Simulation summary

When the reaction 2 Ni(iPr-dad)2(g) + 3 Al(C2H5)3(g) → Ni2Al3(s) + 8 CH3CCH(g) + 9 C2H4(g) + 8 HCN(g) + 33/2 H2(g) (iPr-dad: 1,4-diisopropyl-1,4-diazabutadiene) is calculated with optB88-vdW//rev-vdW-DF2 (remark: this method missed its lab check, putting depositions too far uphill), the electronic energy of reaction is 37.13 eV, the ΔG at 200 °C with each gas at 1 bar is 6.26 eV, the ΔG at 300 °C with each gas at 1 bar is 0.92 eV and the ΔG at 400 °C with each gas at 1 bar is -4.42 eV.

When a free-standing (101) slab of tetragonal (P42/nmc) ZrO2 with 6 cation layers (indexed on a 3.6 × 3.6 × 5.2 Å cell, with 2 H2O taken up on each face, doped with 1 La for Zr and 1 interstitial H per 45 Å² cell, dopants in the outermost cation layer) is calculated with r²SCAN on r²SCAN+rVV10 geometries (remark: the same calculation in r2SCAN+rVV10 missed its lab check; includes a lasting rearrangement of the host), the energy change on moving La from the middle of the film to the given site (negative if favorable) is -1.596 eV per La.

We ran r²SCAN+rVV10 on a vacancy of O at the 180° domain wall on (110) in tetragonal PbTiO3 (with a and b clamped to SrTiO3, charge +2, defect at (0.5, 0.5, 0) of the non-polar parent's cell, one defect per 91 Å² of wall) (remark: not checked against measurements) and found that its total barrier to moving the same area of domain wall with no defect present is 0.339 eV.

When the reaction Si-O + H2 → Si-H + H-O of one molecule with one Si-O bond in Hf2Si2O5N2 in non-crystalline form (at one 1.64 Å bond picked for a low transition state, with the attacked Si bonded to 3 O and 1 N, and the leaving O to 1 Si and 2 Hf at angles of 90° and 138° to the bond) is calculated with r²SCAN+rVV10 (remark: a learned potential made the glass; other bonds change too; the attacked bond doesn't fully break), the zero-point energy (ZPE) contribution to the transition state energy, referenced to the isolated molecule and the empty glass is 0.07 eV and the zero-point energy correction to the reaction energy (relative to the free gas and the empty glass) is 0.23 eV.

We ran r²SCAN+rVV10 on Sr and Ti co-doped wurtzite AlN (8.33% and 8.33% of cation sites, respectively) (stress-free, one quasi-random Al40Sr4Ti4N48 cell, uniform polarization reversal through the layered hexagonal structure) and found that its transition-state cell volume normalized per cation site is 21.28 Å3, its axial ratio c/a of the saddle-point configuration is 1.274 and its computed E_g (at the transition state) is 1.4 eV.

We ran HSE06 hybrid DFT on the Hf-N pair (HfLa–NO) in hexagonal lanthanum sesquioxide (P-3m1) (in its lowest form at each charge) (remark: the supercell may bias an open shell's anisotropy; its two charges lie on unlike sites or axes; not checked against measurements) and found that its (0/-1) charge transition level above the VBM at -1.5% hydrostatic volume change is 4.932 eV, its (0/-1) charge transition level above the VBM at +1.5% hydrostatic volume change is 4.921 eV, its defect level E(0/-1) − E_v, (001) biaxial strain of -2% is 5.057 eV, its defect level E(0/-1) − E_v, (001) biaxial strain of +2% is 4.687 eV, its Fermi level above E_V at which the stable charge state changes between 0 and -1, for the lowest-energy defect orientation at -1% strain under uniaxial stress along [100] is 4.875 eV and its Fermi level above E_V at which the stable charge state changes between 0 and -1, for the lowest-energy defect orientation at +1% strain under uniaxial stress along [100] is 4.831 eV.

When gaseous ScCp2(SH) (name: bis(cyclopentadienyl)(sulfanyl)scandium) is calculated with binary-encounter-Bethe (BEB) theory on G0W0 levels//ωB97X-D3(BJ) (remark: not checked against measurements), the Maxwellian EII rate coefficient at kT_e = 2 eV is 1.6e-15 m³/s, the Maxwellian EII rate coefficient at kT_e = 3 eV is 1e-14 m³/s, the Maxwellian EII rate coefficient at kT_e = 5 eV is 5.6e-14 m³/s and the Maxwellian EII rate coefficient at kT_e = 10 eV is 2.5e-13 m³/s.

We ran r²SCAN+rVV10//rev-vdW-DF2 on AlF2I adsorbed on Al-terminated NiAl(100) (remark: the same calculation in rev-vdW-DF2 missed its lab check) and found that its adsorption energy, with more negative values meaning stronger binding is -3.16 eV and its formation energy referenced to solid Al and gas-phase HF, HI and H2 is -6.63 eV.

We ran r2SCAN meta-GGA on an unsupported (001) film with a thickness of 1.07 nm, made of titanium disilicide (TiSi2) (Fddd) (with a the shortest axis and c the longest, 5 atomic layers, with 5.1 Cl atoms/nm² adsorbed in an ordered layer on the top face, 300 K, current along [100]) (remark: not checked against measurements; for the clean film: magnetic here, unlike the bulk, perhaps spuriously; for the clean film: functionals differ widely on its moments) and found that its ballistic conductance normalized to the clean-film value in the same crystallographic direction is 0.888.

When the removal of one surface atom as SiBr4(g) on Si(111)(2×2) + 10.4 Br/nm², adsorbed on the bare adatom–rest-atom surface (1.53 nm² cell) is calculated with r²SCAN+rVV10 (remark: not checked against measurements; a rebuilt layer, which a real surface needn't reach; an upper bound), the minimum removal energy over the sites sampled, any ligands coming from the surface is 0.57 eV.

When interstitial H near the interface of SiO2 on the polar faces of 4H-SiC (model 3) (1.4 Å into the amorphous SiO2 from interface 1, the Si face, (0001), of 4H-SiC against SiO2, bonded to 1 C at charge +1, bonded to 1 C at charge -1) is calculated with HSE06 hybrid DFT (remark: one site in one model; its rebonding leaves an atom further out short of a bond), the spin-only total magnetic moment of the supercell, charge state 0 is 1 μB, the d_min of the H atom (bond to C, q = 0) is 1.079 Å, the intrinsic atomic orbital charge, H atom, q = 0 is 0.20 e and the Hirshfeld spin on the main spin-bearing atom, Si, q = 0 is 0.55 μB.

When antipolar orthorhombic (Pbca) Hf0.5Zr0.5O2 with Si on 3.12% of cation sites and uncompensated O vacancies on 3.12% of O sites (stress-free, one quasi-random Zr16Hf15SiO62 cell) is calculated with HSE06 on r²SCAN+rVV10 geometries (remark: not checked against measurements; an electronic state is unsure), the relative energy with respect to the ferroelectric Pca2_1 phase is 5.3 meV per formula unit.